Computed values

r2SCAN+rVV10 predicts that K10Cd4Si4S17 in No. 161 has an E_f of -1.17 eV per atom.
HSEsol gives thortveitite-type In2Ge2O7 an E_f of -1.77 eV per atom.
HSEsol predicts that Hg3CdO4 (mercury cadmium oxide) in No. 215 has an E_f of -0.37 eV per atom.
r2SCAN predicts that Zn8Zr7TiN16 (zinc zirconium titanium nitride) in No. 6 has an E_f of -1.07 eV per atom.
r2SCAN predicts that Zr3SiC2 in P63/mmc has an E_f of -0.92 eV per atom.
HSEsol gives CdAlGe3Si3AsS in R3m an E_f of -0.24 eV per atom.
r2SCAN+U gives CrVO4 in Pnc2 an E_f of -2.33 eV per atom.
PBEsol predicts that HfNiPtBe3 in P213 has an E_f of -0.71 eV per atom.
r2SCAN predicts that MgAl2S4 in Cmcm has an E_f of -1.36 eV per atom.
r2SCAN predicts that OF2 in No. 41 has an E_f of 0.02 eV per atom.
r2SCAN gives NbVB2 in Amm2 an E_f of -0.83 eV per atom.
r2SCAN+rVV10 predicts that YNbO4 (yttrium niobium oxide) in No. 13 has an E_f of -3.52 eV per atom.
r2SCAN predicts that NaSrAlTiO5 in No. 5 has an E_f of -3.09 eV per atom.
rev-vdW-DF2 predicts that MgHf2N2S2 in No. 166 has an E_f of -1.78 eV per atom.
PBEsol predicts that Cr3Re2C4 (chromium rhenium carbide) in No. 160 has an E_f of -0.07 eV per atom.
r2SCAN predicts that Cs2SrO2 (cesium strontium oxide) in No. 72 has an E_f of -1.76 eV per atom.
r2SCAN+rVV10 gives SnGeTe2 in No. 8 an E_f of -0.15 eV per atom.
r2SCAN predicts that BeB4 in I4/m has an E_f of 1.10 eV per atom. In experiments on BeB4 (phase not stated), the formation enthalpy is -20.8 kcal/mol, or -0.18 eV/atom (298 K).
r2SCAN predicts that Sc2BiSb (scandium bismuth antimonide) in No. 166 has an E_f of -0.98 eV per atom.
r2SCAN gives Mg2GaAlO5 (magnesium gallium aluminum oxide) in No. 9 an E_f of -2.75 eV per atom.
r2SCAN gives PbMg2O4 (lead magnesium oxide) in No. 55 an E_f of -2.05 eV per atom.
r2SCAN+U predicts that GaVO4 in P3121 has an E_f of -2.24 eV per atom.
r2SCAN+rVV10 gives Sr5Sb2O2 in No. 46 an E_f of -2.04 eV per atom.
r2SCAN+rVV10 predicts that MgVS2 (magnesium vanadium sulfide) in No. 123 has an E_f of -1.44 eV per atom.